r²SCAN+rVV10 run on Ba₄BiGaO₁₂Sb₂ in No. 83 finished: net moment = 0.0 μB/atom
r²SCANh run on Cu₃Li₂Na₃O₁₂Ti₄ in No. 12 finished: electronic permittivity = 4.97, lowest optical vibration at Γ = 69 cm⁻¹, highest vibration at Γ, with the longitudinal shift = 788 cm⁻¹, static birefringence = 2.77, lowest polar vibration = 109 cm⁻¹
r²SCAN+rVV10 run on AuInSn₂Te₈Zn₂ in No. 81 finished: shear modulus = 17 GPa, Young's modulus = 42 GPa
r2SCAN meta-GGA run on (211)-oriented CaCdCs₂F₆ surface in No. 225 finished: surface energy = 0.6 J/m2
r2SCAN meta-GGA run on Ba₅Hg₃ in No. 193 finished: volume = 43 Å³/atom
DD-RSH-CAM with spin-orbit coupling run on In₃Ru in No. 136 finished: calculated excess of the least direct gap over the band gap by DD-RSH-CAM = 0.54 eV
HSE06 hybrid DFT run on Cu₃NaS₂ in No. 166 finished: calculated band gap = 1.8 eV
r²SCAN's harmonic phonons run on calcite-type AlBO3 in R-3c finished: zero-point shift of the gap at a fixed lattice, with r2SCAN's phonons = -754 meV, shift of the gap at 300 K at a fixed lattice, with r2SCAN's phonons = -802 meV
r²SCAN+U run on Mg2TaVO6 in R3 finished: calculated band gap = 1.6 eV
r2SCAN meta-GGA run on (211)-oriented In₂NZr₆ surface in No. 225 finished: surface energy = 1.7 J/m2
r²SCAN+U run on Mn₅O₈Zn₃ in No. 1 finished: shear modulus = 30 GPa, Young's modulus = 84 GPa
DD-RSH-CAM run on stishovite (O₂Si) in No. 136 finished: calculated excess of the least direct gap over the band gap by DD-RSH-CAM = 0.00 eV